Simulation summary

| Compound | Symmetry | Theory | Result |
|---|---|---|---|
| BeF12Sb2 | P1 | r2SCAN+rVV10 | mean Bader charge on beryllium atoms 1.79 e; mean Bader charge on antimony atoms 3.39 e; mean Bader charge on fluorine atoms -0.71 e |
| KMgPaTe3 | P2_1/m | r2SCAN+rVV10 | mean Bader charge on potassium atoms 0.81 e; mean Bader charge on magnesium atoms 1.59 e; mean Bader charge on protactinium atoms 1.57 e; mean Bader charge on tellurium atoms -1.33 e |